Al₂RhNiAg₂ (P4mm), pressure: 5 GPa
functional: PET-MAD-S 1.6 (machine-learned potential)
average volume per atom: 13.9 Å3/atom

Pd₄FeMn₃ (P2/m), under biaxial strain of +0.5% in the (001) plane
functional: PET-OMat-S (machine-learned potential)
strain energy: 0.545 meV per atom
average in-plane normal stress (+ tensile, − compressive): 1.168 GPa